Computed values

According to DFT (PBEsol), 9R perovskite BaSiO3 has a calculated min. direct gap of 3.896 eV.

At the M08-SO level, AgCuSrSiSSe3 in P1 (on the lattice of SrCuAgGeSSe3) shows a calculated E_gap of 3.75 eV.

According to HSE06 hybrid DFT, PbNb2O6 in C2/m has an E_f of -2.51 eV atom⁻¹.

According to rVV10, Sn3Hf2S10 in P-3m1 (+1.8% shear strain between [11-20] and [0001]) has a frequency of the lowest Γ-point optical mode (negative values denote imaginary frequencies) of 12.79 cm-1.

According to HSE06+BSE, Cs2K3NaH4F2 in C2 has a binding energy of the lowest zero-momentum exciton of 0.986 eV, a lowest dipole-allowed exciton energy of 3.288 eV and an index of refraction n at a wavelength of 589 nm accounting for electron-hole attraction of 1.861.

At the AM05 level, PbGaZn2Li in I-4m2 (on the lattice of LiZn2GaAl) shows a density of electronic states g(E) within roughly 0.2 eV on either side of the Fermi level of 0.179 states/eV per atom.

According to rev-vdW-DF2, HgSnSe2 in P6_3mc has an E_f of -0.16 eV atom⁻¹.

At the DFT-LDA level, AlZnNi3La in P2/m (remark: doubtful: it includes the strain energy of another functional's geometry) shows an E_f of -0.43 eV atom⁻¹.

According to v2-sregTM, TiTe2 in P6_3mc (+1.5% biaxial strain in the (0001) plane) has a density of electronic states g(E) within roughly 0.2 eV on either side of the Fermi level of 0.478 states/eV per atom.

At the GFN1-xTB (tight binding) level, ZrWS2Se2 in P3m1 (+0.8% biaxial strain in the (0001) plane) (remark: doubtful: it relaxed to a cell whose proportions differ from the given one's by over 8%) shows a frequency of the lowest Γ-point optical mode (negative values denote imaginary frequencies) of 20.13 cm-1.

At the DFT (PBEsol) level, CrVC in P3m1 shows an elastic stiffness c13 of 128.0 GPa, an elastic stiffness c33 of 490.5 GPa, an elastic stiffness c44 of 115.7 GPa, a νH of 0.241, a polycrystalline longitudinal elastic wave velocity vl of 8.504 km/s and an isotropic aggregate VS of 4.967 km/s.

According to DFT (PBEsol), Cr6AlSi in P4/mmm (remark: doubtful) has a density of electronic states g(E) within roughly 0.2 eV on either side of the Fermi level of 0.733 states/eV per atom, a spin polarization around the Fermi energy of -12.55 %, a Voigt–Reuss–Hill shear modulus of 106.8 GPa, a Young's modulus (Voigt–Reuss–Hill average) of 267.7 GPa, an elastic stiffness c11 of 314.4 GPa and an elastic stiffness c12 of 81.09 GPa.